Calculated properties

## Si$_{0.5}$Ge$_{0.5}$(100) with coadsorbed OH (on every dimer Si) and H (on every dimer Ge) in an alternating-side pattern along the row, etch step (*Ge)(*GeH)(*Si)Si(OH) + H2O(g) + H2O(g) → (*GeH)(*Si)Si(OH)2 + *GeH + H2O(g) (H2O breaking the Si-Ge back bond, with a second H2O as the proton's relay), central Si, starting bonds to O/Si/Ge/Ge = 1.66/2.36/2.39/2.47 Å, dissociation of the 2.39 Å bond, 1.22 nm² per cell
transition-state theory on HSE06-D3(BJ)//r2SCAN+rVV10 with a ωB97M-V cluster correction results
remark: r2SCAN+rVV10 missed its lab check on barriers; a higher saddle may lie on the way; a lower path may exist; one random arrangement of the alloy
log10 of the rate constant of crossing the barrier in s⁻¹ (from the adsorbed state, 25 °C): -18.7
log10 of the rate constant of crossing the barrier in s⁻¹ (from the adsorbed state, 250 °C): -6.0
log10 of the rate constant of crossing the barrier in s⁻¹ (from the adsorbed state, 600 °C): 0.7

## α-cristobalite SiO2(101) with 4.9 single silanols per nm², reaction O-H* + Si2Cl6 → O-SiCl3* + SiHCl3 (first ligand exchange; SiCl3 = trichlorosilyl), 1.63 nm² cell
transition-state theory on rev-vdW-DF2//r2SCAN+rVV10 results
remark: r2SCAN+rVV10 missed its lab check on barriers; a higher saddle may lie on the way
log10 of the rate constant of crossing the barrier in s⁻¹ (from the adsorbed state, 300 °C): -0.3
log10 of the rate constant of crossing the barrier in s⁻¹ (from the adsorbed state, 400 °C): 1.5

## otherwise H-covered Si(110), reaction Cl* + H* → HCl(g) (recombinative desorption) at two bonded surface atoms (Si-Cl and Si-H), 1.25 nm² cell
transition-state theory on HSE06-D3(BJ)//r2SCAN+rVV10 with a CCSD(T) cluster correction results
remark: r2SCAN+rVV10 missed its lab check on barriers; the products lie above the transition state
log10 of the rate constant of crossing the barrier in s⁻¹ (400 °C): -7.6
log10 of the rate constant of crossing the barrier in s⁻¹ (600 °C): -2.7
log10 of the rate constant of crossing the barrier in s⁻¹ (800 °C): 0.4
log10 of the rate constant of crossing the barrier in s⁻¹ (1000 °C): 2.5